Compound	Space group	Method	Calculated band gap [eV]
V$_4$Ni$_2$Pd	Cmmm, #65	mBEEF	0.00